Computed values

Compound, Method, Remark, Segregation energy of the defect from the RuAl lattice interior (negative = trapped at the boundary) [eV]
boundary diffusion of the substitutional-Mn/Ru-site-vacancy pair along the Σ3 (111) symmetric tilt boundary with [1-10] tilt axis in CsCl-type RuAl, r2SCAN meta-GGA, not checked against measurements, -0.75